Calculated properties

| crystal | space group | functional | remark | result |
|---|---|---|---|---|
| Cu3 In4 N5 Sr8 | Immm | DFT (r2SCAN) | - | wavelength of the reflectance dip 500 nm; reflectivity at the bottom of the spectral dip 42 % |
| La2 Sb4 Sc1 Zr1 | P2/m | r²SCAN+rVV10 | - | DOS at EF with SOC 0.32 per eV per atom |
| Cu3 O8 Pb2 Sm1 Sr2 | P4/mmm | DFT (r2SCAN) | - | TN (without 4f moments) 222 K; magnetic ordering temperature in the mean-field approximation with 4f moments omitted 384 K; Curie-Weiss temperature ΘCW (4f moments not included) -326 K; spin wave (SW) bandwidth WSW 454 meV; fastest spin-wave speed 140 km/s; slowest spin-wave velocity vsw 4.3 km/s |
| K4 O5 Tc1 | I4 | DFT (r2SCAN) | - | calculated energy band gap 0.85 eV |
| F7 Na2 Tc1 | C2/c | DFT (r2SCAN) | - | absolute value of eQV_zz/h at the technetium nucleus 31.7 MHz; position of the highest-frequency peak in the technetium NQR spectrum 5.17 MHz |
| LiCaMoO4Cl | P21/m | DFT (r2SCAN) | - | cell volume per atom 18.1 A^3/atom |
| HfRh6Ge4 | P-6m2 | DFT (r2SCAN) | - | germanium 4p occupation number per atom 2.7; occupied Ge 4p band center relative to the Fermi level -4.35 eV |
| Al2 Co1 Fe1 Ir2 V2 | P-4m2 | DFT (r2SCAN) | metallic, and in good metals electrons carry most of the heat | Pugh ratio (K/G) 2.12; longitudinal sound velocity 5.75 km/s; transverse acoustic velocity 3.10 km/s; Debye-averaged speed of sound 3.46 km/s; θ_Debye 438 K; κ_min 1.2 W m⁻¹ K⁻¹ |
| Ca2 Mg1 N4 Re1 | Pmn21 | DFT (r2SCAN) | - | energy above the ground-state hull 46 meV/atom; cohesive energy Ec 4.97 eV atom⁻¹; ρ_calc 4.67 g/cm3; DFT+SOC formation energy -0.887 eV atom⁻¹ |
| Ni9 Sn1 V2 | P4/mmm | DFT (r2SCAN) | - | bare plasma frequency ωpl 2.25 eV; square root of the mean-square Fermi velocity 1.79 ×10⁵ m/s; ρ·λ 20.8 ×10⁻¹⁶ Ω m²; minimum plasma frequency 1.56 eV; maximum Drude plasma frequency 2.52 eV; resistivity–mean free path product along the best axis 16.3 ×10⁻¹⁶ Ω m² |
| Au2 O16 S4 Sr1 | C2/m | r²SCAN shifted to the HSE06 gap | - | n (λ = 589 nm, E at 21° to a) 1.66; RI at 589 nm (43° from the c axis) 1.91; b-axis refractive index at 589 nm 1.99 |
| Cu1 Mg30 O32 Sr1 | P4/mmm | r²SCAN+U | - | μ_0M_s 0.019 T |